With r²SCAN, we obtain for a Zn atom (neighbours O at 1.91, 1.93, 1.96 and 2.00 Å; nearest metal Zn at 2.96 Å; 6.22 Å from the defect) at interstitial H (charge 0; as H on metal; nearest metals Zn at 1.6 Å, In at 2.0 Å, Zn at 2.5 Å, Zn at 2.7 Å and Ga at 3.0 Å) in amorphous InGaZnO₄ (a-InGaZnO₄) (remark: a learned potential made the glass; the structure isn't a minimum in HSE06; this form is never the stable one in HSE06) a net s spin on the atom (in its PAW sphere) of -0.001 electrons, a net p spin on the atom (in its PAW sphere) of 0.000 electrons and a net d spin on the atom (in its PAW sphere) of 0.010 electrons.